Simulation summary

When MoCdInF6 (P312) is calculated with DFT-PBEsol (remark: without LO-TO splitting), the highest phonon wavenumber at q = 0 (without LO–TO splitting) is 466 cm⁻¹.